First-principles data

compound	symmetry	functional	remark	formation energy [eV/atom]
W3Mo	P4/mmm	HSE06	doubtful: it includes the strain energy of another functional's geometry	0.00
CaZnCu	P4/nmm	TM	doubtful: it includes the strain energy of another functional's geometry	-0.08
SnGe2Te6	C2/c	AM05	-	0.01
In4N3Sb	Pmm2	r2SCAN	-	0.10
BaSr7Si16	Pm	PBEsol	-	-0.36
K2AlO2F	P-3m1	LDA	doubtful: it includes the strain energy of another functional's geometry	-2.68
Sc4ZrTi3In4	C2/m	PBEsol	-	-0.27
Zr3NiAuCuAl3	P-6	vdW-DF2	-	-0.57
NaLiO	F-43m	r2SCAN	-	-1.53
LiGaGeSeS3	P1	LDA	doubtful: it includes the strain energy of another functional's geometry	-0.75
Nb4V3WAl4	P2/m	N12	-	-0.19
Ba4AsCl5	Immm	LAK	doubtful: it includes the strain energy of another functional's geometry	-2.57